Simulation summary

[DFT-PBEsol] hexagonal PtRu3 (space group P-6m2), (0001)-plane biaxial strain: -1.5%, cell clamped out of plane: density of states within about 0.2 eV of the Fermi level = 1.010 states/eV per atom, energy relative to the unstrained cell = 16.27 meV/atom, mean in-plane stress, positive in tension = -12.82 GPa
[DFT-r2SCAN] Zn6GaAl3O12 (space group Cm): hole mass (harmonic mean over directions) = 1.301 m_e
[rev-vdW-DF2] GeSb2Se4, nanosheet, uniaxial strain of +1% in the sheet plane, transverse to the shortest primitive vector: mean distance to the nearest neighbour = 2.783 Å, height between the outermost atoms = 10.49 Å, shortest distance from Sb to its first shell of neighbours = 2.794 Å, longest distance from Sb to its first shell of neighbours = 3.003 Å, transverse strain in the plane = -0.253 %
[PBEsol0] InAl2P2As (space group P3m1): theoretical smallest direct gap = 2.568 eV
[PBE0@PBE] orthorhombic InBa2SbSe5 (space group Cmc2_1), [001] axis strained uniaxially by +1.5%: theoretical smallest direct gap = 2.662 eV
[DFT-PBE] hexagonal TiC (space group P6_3/mmc): density of states within about 0.2 eV of the Fermi level = 0.116 states/eV per atom
[DFT-PBE] monoclinic Ir2Ag3LiO6 (space group C2/m), [010] axis strained uniaxially by -3%: density of states within about 0.4 eV of the Fermi level = 0.477 states/eV per atom, spin polarisation near the Fermi level = -40.33 %, largest spin moment on one atom = 0.622 μB, energy relative to the unstrained cell = 3.382 meV/atom, uniaxial stress, positive in tension = -2.559 GPa
[DFT-PBEsol] orthorhombic Zn2CdS2Se (space group Imm2): volume = 22.0 Å³ per atom
[DFT-r2SCAN] Fe2Pt2Ni3 (space group I4/mmm) (remark: doubtful: it includes the strain energy of another functional's geometry): energy of formation = -0.09 eV per atom
[DFT (LDA)] Sn2ZrS6, nanosheet: energy of formation = -0.84 eV per atom
[DFT-PBEsol] BaCdAsF (space group P4/nmm): volume = 22.7 Å³ per atom
[PET-OMat-S (machine-learned potential)] monoclinic PdPt2CoSi4 (space group Pm) (remark: without LO-TO splitting): top optical phonon = 422 cm⁻¹
[PET-OMat-S (machine-learned potential)] tetragonal Ni3Pt3CoMn (space group P-4m2) (remark: without LO-TO splitting): top optical phonon = 242 cm⁻¹
[GFN1-xTB (tight binding)] rhombohedral Ge5Si9 (space group R3m): volume = 22.8 Å³ per atom
[DFT (LDA)] monoclinic ordered Ga0.25Al0.75N (space group Cm), -0.75% (001) biaxial strain: volume = 10.3 Å³ per atom
[r2SCAN+rVV10] orthorhombic AlB3N4 (space group Imm2): volume = 9.9 Å³ per atom
[DFT-PBE] monoclinic AlScO3 (space group Cm), [001] axis strained uniaxially by -1.2%: hole mass (harmonic mean over directions) = 3.047 m_e
[MACE-MPA-0 (machine-learned potential)] hexagonal PdRuMn6 (space group P-6m2), -0.75% (0001) biaxial strain: energy relative to the unstrained cell = 1.025 meV/atom, mean in-plane stress, positive in tension = -1.776 GPa
[DFT-PBE] MgHgZn2S4 (space group P3m1), -1.2% biaxial strain in the (0001) plane: lattice constant a = 3.934 Å, lattice constant c = 13.23 Å, density = 4.532 g/cm³, mean distance to the nearest neighbour = 2.395 Å, shortest distance from Hg to its first shell of neighbours = 2.541 Å, longest distance from Hg to its first shell of neighbours = 2.550 Å
[r2SCAN+D3(BJ)-ATM] trigonal Mo3Hf3C2N4 (space group P-3m1): energy of formation = -0.58 eV per atom
[DFT (LDA)] Cs3CdBr5 (space group I4/mcm): theoretical band gap = 2.97 eV
[GW (G0W0 from LDA)] trigonal InGa2N3 (space group P-3m1): theoretical band gap = 1.13 eV
[DFT-PBEsol] InGaAl2N4 (space group P-42m), +1.6% uniaxial strain along [001], other dimensions held (remark: doubtful): hole mass (harmonic mean over directions) = 0.459 m_e
[EAM (force field)] orthorhombic Ni2PdPtFe4 (space group Pmm2), -1.5% (100) biaxial strain: energy relative to the unstrained cell = 2.031 meV/atom, mean in-plane stress, positive in tension = -1.925 GPa